DFT results

formula, symmetry, system, theory, remark, result
alpha-gallium nitride, -, "V_Ga center, charge -3, atom: Ga with 4 N at 1.85 to 1.99 Å, 3.1 Å from the defect", DFT-r2SCAN, -, Ga Bader charge q (ground state) 1.61 e; Δq_Bader(Ga) relative to the pristine bulk 0.00 e
beta-gallium oxide, -, "F_O–N_O, charge state 0, at two O sites coordinated by 3 Ga at 1.84–1.94 Å and 4 Ga at 1.87–2.07 Å, respectively", DFT-r2SCAN, -, ⟨q_Bader⟩ over 2 Ga atoms at 1.6 Å from the defect centre 1.93 e; ⟨q_Bader⟩ over 2 O atoms at 2.5 Å from the defect centre -1.31 e; ⟨q_Bader⟩ over 2 O atoms at 2.6 Å from the defect centre -1.30 e; net Bader charge of one gallium atom located 2.6 Å from the centre of the defect 1.94 e; Bader charge of one Ga atom 3.1 Å from the defect center (lower value of the 2 types at that distance) 1.83 e; q_Bader(Ga) for one atom 3.1 Å from the defect center (higher of 2 distinct values at this distance) 1.94 e
non-crystalline InGaZnO4 carrying 6.9 OH per nm² of surface, -, surface Ga atom (bonded to 4 O; 2.5 Å below the surface's top heavy atom; one of 2 alike), r2SCAN on r2SCAN+rVV10 geometries, "one small patch, and a learned potential made the glass; the surface is metastable, as it has a lower form", ground-state q_Bader(Ga) 1.89 e; Bader charge of Ga with the core hole (hole charge included) 2.26 e
CuAu-I ordered InGaAs2, P-4m2, "C on As's site next to interstitial H, In and Ga in alternate (001) planes (the real alloy is mostly random), charge 0", DFT-r2SCAN, -, net Bader charge of one gallium atom located 2.2 Å from the centre of the defect 0.84 e; ⟨q_Bader⟩ over 2 In atoms at 2.4 Å from the defect centre 0.83 e; net Bader charge of one gallium atom located 2.9 Å from the centre of the defect 0.64 e; ⟨q_Bader⟩ over 2 As atoms at 3.8 Å from the defect centre -0.70 e; ⟨q_Bader⟩ over 2 As atoms at 3.9 Å from the defect centre -0.69 e; ⟨q_Bader⟩ over 2 As atoms at 4.1 Å from the defect centre -0.70 e
AlN (aluminum nitride), P6_3mc, "cleavage fracture on a (10-10) plane decorated with Ga_Al substitutional defects, hexagonal wurtzite, gallium at 1.62 atoms per nm² or 1 per 4 primitive cells in the plane, uncharged cell, to be split between atomic planes 1.79 Å apart exposing Al and N on both surfaces, Ga embedded in the host before separation", DFT-r2SCAN, -, Bader charge on Ga 1.62 e; minimum Ga-N distance 1.941 angstrom; expansion perpendicular to the sheet 0.01 angstrom
"Si(100)-(2×1), with one H on each dimer atom", -, "Ga atom (in C2H6Ga; bonded to 2 C, and to Si of the surface) of reacted GaMe3 (split into C2H6Ga (on Si) and CH3 (on Si)), coverage 0.85 per nm²", r2SCAN on r2SCAN+rVV10 geometries, other products may be lower, ground-state q_Bader(Ga) 0.96 e; Bader charge of Ga with the core hole (hole charge included) 0.91 e; Bader electrons gained by the adsorbate upon core-hole creation (overestimates the charge transfer) 0.68
zinc-blende GaAs, F-43m, "interstitial Mo, charge 0", DFT-r2SCAN, -, ⟨q_Bader⟩ over 4 Ga atoms at 2.6 Å from the defect centre 0.61 e; ⟨q_Bader⟩ over 6 As atoms at 2.9 Å from the defect centre -0.72 e; ⟨q_Bader⟩ over 5 Ga atoms at 4.7 Å from the defect centre 0.67 e; ⟨q_Bader⟩ over 4 As atoms at 5.0 Å from the defect centre -0.64 e
non-crystalline Al2O3 carrying 7.2 OH per nm² of surface, -, "Ga atom (bonded to 3 C, and to O of the surface) of intact adsorbed GaMe3, θ = 0.90 nm⁻²", r2SCAN on r2SCAN+rVV10 geometries, "one small patch, and a learned potential made the glass; the surface is metastable, as it has a lower form; a bond of the surface opens", ground-state q_Bader(Ga) 1.37 e; Bader charge of Ga with the core hole (hole charge included) 1.65 e; Bader electrons gained by the adsorbate upon core-hole creation (overestimates the charge transfer) 0.13